1. amorphous Al2O3 with one added Bi atom, q = +2, ensemble mean over amorphous models, lowest-energy site in each: r2SCAN (remark: this method missed its lab check; a learned potential made the glass) distance from Bi to its nearest atom 2.21 Å
2. interstitial Bi impurity in carbon-doped silicon oxide (SiCOH) with 2 CH3 per 3 Si, q = +1, ensemble mean over amorphous models, lowest-energy site in each: r2SCAN (remark: this method missed its lab check; the glass is a bond-switching model) distance from Bi to its nearest atom 1.79 Å